Computed values

Pt9Ni20 (P-3, No. 147) by r²SCAN (remark: the magnetic order is undecided) => net magnetic moment 0.59 μB per atom
ScEr2As3 (Immm, No. 71) by r²SCAN+rVV10 (remark: 4f moments left out) => net magnetic moment 0.00 μB per atom
NiCoGe2 (Pmn21, No. 31) by r²SCAN (remark: the magnetic order is undecided) => net magnetic moment 0.00 μB per atom
maleevite (BaSi2B2O8) by r²SCAN => net magnetic moment 0.00 μB per atom
Mo2MgO5 (Cmcm, No. 63) by r²SCAN+U => net magnetic moment 0.00 μB per atom
V4Sr7KO16TeBr (P1, No. 1) by r²SCAN => net magnetic moment 0.00 μB per atom
Cu2BaO4 (I41/a, No. 88) by r²SCAN+U => net magnetic moment 0.00 μB per atom
Hf3ZrNi4 (Pmm2) by r²SCAN => net magnetic moment 0.00 μB per atom
SnGdI8O23F (P1, No. 1) by r²SCAN+rVV10 (remark: the magnetic order is undecided) => net magnetic moment 0.21 μB per atom
SrMnO3 (Pm-3m) by r²SCAN => net magnetic moment 0.00 μB per atom
WTl4TeO12 (P321, No. 150) by r²SCAN+rVV10 => net magnetic moment 0.00 μB per atom
GaSbO3 (R-3, No. 148) by rev-vdW-DF2 => net magnetic moment 0.00 μB per atom